With r²SCAN, we obtain for MoAs2 (molybdenum diarsenide) [Cmc21] (-1% biaxial strain in the (001) plane) a density of states within about 0.2 eV of the Fermi level of 0.167 states/eV per atom, an energy relative to the unstrained cell of 3.424 meV/atom and a mean in-plane stress, positive in tension of -3.133 GPa.
With PBEsol, we obtain for Sc4Fe [I4/m] (+3% uniaxial strain along [001]) a density of states within about 0.2 eV of the Fermi level of 1.099 states/eV per atom, an energy relative to the unstrained cell of 6.758 meV/atom and a uniaxial stress, positive in tension of 3.355 GPa.
Calculations on PdCu5Sn2 [Pmm2] with TPSS yield a density of states within about 0.2 eV of the Fermi level of 0.305 states/eV per atom.
With GFN1-xTB (tight binding), we obtain for 1T-titanium(IV) sulfide (+1.5% shear strain between [1-100] and [11-20]) a density of states within about 0.2 eV of the Fermi level of 1.665 states/eV per atom, a mean Fermi velocity of 0.513 10⁵ m/s, an energy relative to the unstrained cell of 0.550 meV/atom and a shear stress of 0.669 GPa.
With r²SCAN, we obtain for IrRh6In [P4/mmm] (-1.5% uniaxial strain along [001]) a density of states within about 0.2 eV of the Fermi level of 0.848 states/eV per atom, an energy relative to the unstrained cell of 2.682 meV/atom and a uniaxial stress, positive in tension of -3.833 GPa.
Calculations on Ba2SbSiAs [P21/m] with HSE06 (remark: doubtful) yield a density of states within about 0.2 eV of the Fermi level of 0.120 states/eV per atom.
Calculations on MnCrIr2 [P2/m] with optB88-vdW yield a density of states within about 0.2 eV of the Fermi level of 0.822 states/eV per atom.
Calculations on W3B4 [Immm] with r2SCAN+rVV10 yield a density of states within about 0.2 eV of the Fermi level of 0.357 states/eV per atom.
With AM05, we obtain for Sr2Au3ZnGa4 [P-4m2] a density of states within about 0.2 eV of the Fermi level of 0.435 states/eV per atom.
Calculations on Ni8Mg [I4/mmm] (on the lattice of Ni8Al) with r²SCAN yield a density of states within about 0.2 eV of the Fermi level of 1.039 states/eV per atom, a spin polarisation near the Fermi level of -68.95 %, a shear modulus (Hill average) of 99.69 GPa, a Young's modulus (Hill average) of 257.9 GPa, an elastic constant C11 of 372.4 GPa and an elastic constant C12 of 82.00 GPa.
Calculations on Y2Mn2CSi2 [C2/m] (spins ferromagnetic) with r²SCAN yield a density of states within about 0.2 eV of the Fermi level of 0.501 states/eV per atom, a spin polarisation near the Fermi level of -24.50 % and a largest spin moment on one atom of 1.674 μB.
With r²SCAN, we obtain for Mg5NiIn [P4/mmm] (-0.75% biaxial strain in the (001) plane) a density of states within about 0.2 eV of the Fermi level of 0.374 states/eV per atom and a mean in-plane stress, positive in tension of -0.421 GPa.